First-principles data

When CrSeSO$_{8}$ (space group Cm, monoclinic) is calculated with r²SCAN+D3(BJ), the volume is 13.0 A^3/atom. When PdCoS$_{2}$ (space group P$\bar{6}$m2, hexagonal) is calculated with r²SCAN+rVV10, the volume is 15.2 A^3/atom. We ran DFT (PBEsol) on Tl$_{3}$ClBr$_{2}$ (space group P$\bar{3}$m1, trigonal) and found that its bulk elastic modulus is 22 GPa. When ZrTiGe2O8 (space group I-4) (-1.2% biaxial strain in the (001) plane) is calculated with SevenNet-0 (machine-learned potential), the volume is 10.2 A^3/atom. We ran vdW-DF-cx on NbMo2SiN2 (space group P4mm) and found that its calculated E$_{gap}$ is 0.00 eV. We ran HISS on Ba3Ga2Ge2 (space group Immm) and found that its bulk elastic modulus is 38 GPa. We ran hybrid DFT (HSE06) on GaFe$_{4}$Pt$_{4}$ (space group I4/mmm, tetragonal) and found that its calculated E$_{gap}$ is 0.00 eV. When Co$_{3}$MoB$_{2}$ (space group P6/mmm, hexagonal) (constrained to the NbCo$_{3}$B$_{2}$ lattice) is calculated with DFT (PBEsol) (remark: doubtful), the DOS within ~0.2 eV of E$_{F}$ is 0.838 states/eV per atom. When cubic Laves phase Rh$_{2}$Eu is calculated with BEEF-vdW, the net magnetization is 2.15 Bohr magnetons per atom. We ran B1WC on VCdF$_{6}$ (space group Fm$\bar{3}$m, cubic) (in the ferromagnetic phase) and found that its net magnetization is 0.12 Bohr magnetons per atom. When Sb$_{4}$S$_{3}$ (space group R$\bar{3}$m, rhombohedral) (ε$_{biax}$ = -1.5% in the (0001) plane) is calculated with r²SCAN+rVV10, the DOS within ~0.4 eV of E$_{F}$ is 0.101 states/eV per atom. We ran hybrid DFT (HSE06) on In$_{2}$Co$_{2}$Ir$_{2}$ZrHf (space group P$\bar{4}$m2, tetragonal) and found that its DOS within ~0.2 eV of E$_{F}$ is 0.265 states/eV per atom, its spin polarization ratio near the Fermi energy is 81.78 % and its largest local spin magnetic moment μ$_{spin}$ is 1.676 μ_B. When TiSnS4 (space group P-4m2) is calculated with DFT (PBEsol) (remark: doubtful: the gap is so narrow that the bands may be inverted), the hole effective mass (harmonic mean over directions) is 0.469 mₑ. We ran DFT (PBEsol) on AgBiSeTe (space group R$\bar{3}$m, rhombohedral) and found that its formation energy per atom is -0.18 eV atom⁻¹. When Ni$_{2}$BC (space group P2$_{1}$/m, monoclinic) is calculated with hybrid DFT (HSE06), the calculated E$_{gap}$ is 0.00 eV. When intermetallic Y2MnCo3 (space group R-3m) is calculated with DFT-LDA, the volume is 14.2 A^3/atom. When Cu$_{5}$Ag$_{3}$ (space group P2/m, monoclinic) (under biaxial strain of +3% in the (001) plane, other dimensions fixed) is calculated with HLE17, the calculated E$_{gap}$ is 0.00 eV. We ran MACE-MPA-0 (machine-learned potential) on AuAg$_{2}$RbS$_{2}$ (space group C2/m, monoclinic) (C2/m ordering, 67% unlike pairs) and found that its volume is 31.0 A^3/atom. When Tl$_{2}$Fe (space group I4$_{1}$/amd, tetragonal) is calculated with DFT (PBEsol), the DOS within ~0.2 eV of E$_{F}$ is 1.043 states/eV per atom, the spin polarization ratio near the Fermi energy is -71.13 % and the largest local spin magnetic moment μ$_{spin}$ is 2.379 μ_B. When Ru$_{6}$ZrSi$_{5}$ (space group Cmmm, orthorhombic) is calculated with hybrid DFT (HSE06), the calculated E$_{gap}$ is 0.00 eV. When In$_{2}$Pd$_{4}$LaMg (space group R$\bar{3}$m, rhombohedral) is calculated with hybrid DFT (HSE06) (remark: doubtful: it includes the strain energy of another functional's geometry), the formation energy per atom is -0.86 eV atom⁻¹. When GaInLa$_{4}$N$_{2}$ (space group P$\bar{6}$m2, hexagonal) is calculated with DFT (PBEsol), the volume is 23.8 A^3/atom. When CaPbSeO6 (space group P312) is calculated with SevenNet-l3i5 (machine-learned potential), the formation energy per atom is -1.25 eV atom⁻¹. We ran revTPSS on TiYF$_{6}$ (space group Fm$\bar{3}$m, cubic) and found that its net magnetization is 0.12 Bohr magnetons per atom. We ran DFT (r2SCAN) on MgGaInO$_{4}$ (space group R3m, rhombohedral) and found that its stiffness matrix element C33 is 253.1 GPa, its stiffness matrix element C44 is 75.14 GPa, its Poisson's ratio (Voigt–Reuss–Hill average) is 0.325, its isotropic aggregate V$_{P}$ is 6.803 km s⁻¹, its shear sound speed (polycrystalline) is 3.465 km s⁻¹ and its Debye temperature Θ$_{D}$ from the average sound velocity is 510.6 K. We ran DFT (PBEsol) on hcp metallic lithium and found that its bulk elastic modulus is 14 GPa. Experimentally, Li (phase not stated) has a bulk modulus of 12 GPa (single crystal, 195 K, single-crystal elastic constants). We ran DFT (PBEsol) on VIrRhCo (space group Pmmm) (at 4 GPa) and found that its volume is 12.3 A^3/atom. When CdHg$_{2}$Te$_{3}$ (space group P$\bar{3}$m1, trigonal) is calculated with BEEF-vdW, the lowest optical phonon frequency at Γ (imaginary shown as negative) is -45.96 cm^-1. We ran DFT (PBEsol) on Ta$_{2}$Pb$_{3}$NaO$_{9}$ (space group P$\bar{3}$m1, trigonal) and found that its DOS within ~0.4 eV of E$_{F}$ is 0.668 states/eV per atom. When ytterbium oxysulfide (space group P$\bar{3}$m1, trigonal) (pressure: 3 GPa) is calculated with DFT (r2SCAN) (remark: 4f levels left out), the hole effective mass (harmonic mean over directions) is 0.901 mₑ. When InPt$_{2}$Cr (space group P4/mmm, tetragonal) (ε$_{biax}$ = +1.2% in the (001) plane) is calculated with DFT (r2SCAN), the volume is 16.4 A^3/atom. We ran hybrid DFT (HSE06) on Ge$_{3}$Sn$_{8}$C (space group P3m1, trigonal) (ε$_{biax}$ = -3% in the (0001) plane) and found that its calculated E$_{gap}$ is 0.00 eV.